First-principles data

| Compound | Space group | Case | Method | Result |
|---|---|---|---|---|
| orthorhombic In₇GaP₄As₄ | Pmm2 | - | PBE | lattice constant a 8.501 Å; lattice constant b 8.527 Å; lattice constant c 6.016 Å; density 4.939 g/cm³; mean distance to the nearest neighbour 2.559 Å; shortest distance from As to its first shell of neighbours 2.510 Å |
| trigonal HfZrNbN₃ | P3m1 | biaxial ε_∥ = +0.8%, (0001) plane | r²SCAN | lattice constant a 3.217 Å; lattice constant c 7.714 Å; density 9.716 g/cm³; mean distance to the nearest neighbour 2.234 Å; shortest distance from Hf to its first shell of neighbours 2.215 Å; longest distance from Hf to its first shell of neighbours 2.258 Å |